The etch step (*O)SiF3 + F(g) → *O• + SiF4(g) (F• breaking the last Si-O back bond, from the Si side; once the site has reacted with 1 HF) on α-quartz SiO2(0001) carrying 9.7 F per nm² (1.44 nm² surface cell) was studied in HSE06-D3(BJ)//r2SCAN+rVV10 (remark: this method missed its lab check on barriers; semilocal DFT tends to lower or remove radicals' barriers), where its barrier height measured from the adsorbed state equals 0.44 eV, its ΔETS (relative to the separated reactants) equals 0.43 eV, its reverse barrier from the adsorbed products equals 1.32 eV and its overall activation energy with desorption included, taken as the largest climb from any state to a later one equals 0.44 eV.